Calculated properties

| Formula | Space group | Case | Method | Remark | Result |
|---|---|---|---|---|---|
| monoclinic zirconium dioxide | - | defect pair of a Ga dopant on a Zr site and a Ti dopant on a Zr site, charge 0, spin 1/2, about C1 symmetry, nucleus: O with 1 Ga at 1.99 Å and 3 Zr at 2.22 to 2.40 Å, 2.59 Å from the atom with the most spin | HSE06 | a lower, rearranged state exists | isotropic ¹⁷O hyperfine coupling a -9.71 MHz; axial ¹⁷O hyperfine coupling b (A∥ = a + 2b) -9.11 MHz; quadrupole coupling eQVzz/h of ¹⁷O -2.81 MHz; field-gradient asymmetry η 0.52; net spin on the atom (in its Voronoi cell) 0.051 electrons; net s spin on the atom (in its PAW sphere) 0.002 electrons |
| monoclinic hafnia | P2_1/c | defect pair of a N dopant on an O site and a S dopant on an O site, charge 0, spin 1/2, on the O site with 4 Hf at a mean 2.20 Å and the O site with 3 Hf at a mean 2.08 Å, about C1 symmetry, nucleus: O with 4 Hf at 2.14 to 2.30 Å, 5.36 Å from the atom with the most spin | DD-PBE0 on HSE06 geometries | this charge is never the stable one | isotropic ¹⁷O hyperfine coupling a -6.40 MHz; axial ¹⁷O hyperfine coupling b (A∥ = a + 2b) -2.11 MHz; net spin on the atom (in its Voronoi cell) 0.016 electrons |
| α-aluminum oxide | - | defect pair of a Zn dopant on an Al site and a Zn dopant on an Al site, charge +1, spin 3/2, about C1 symmetry, nucleus: O with 2 Al at 1.87 to 1.95 Å and 2 Zn at 1.99 to 2.05 Å, with the most spin | HSE06 | the ground state is unsure | isotropic ¹⁷O hyperfine coupling a -6.20 MHz; axial ¹⁷O hyperfine coupling b (A∥ = a + 2b) -23.3 MHz; quadrupole coupling eQVzz/h of ¹⁷O -9.26 MHz; field-gradient asymmetry η 0.40; net spin on the atom (in its Voronoi cell) 0.436 electrons; net s spin on the atom (in its PAW sphere) 0.006 electrons |